First-principles data

| Crystal | Case | Method | Remark | in-plane infrared intensity Ix + Iy per cell [km/mol] |
|---|---|---|---|---|
| SiO2(101) (α-cristobalite, 4.9 single silanols/nm²) | band of the O-H stretch of weakly hydrogen-bonded OH bonded to Si (the higher in wavenumber of 2 such; 3 modes per cell) at the reacting site before the step O-H* + HfCp2Cl2 → O-Hf(C5H5)2Cl* + HCl, A_cell = 1.6 nm² | PBEsol | not checked against measurements; rough, from few k-points | 1200 |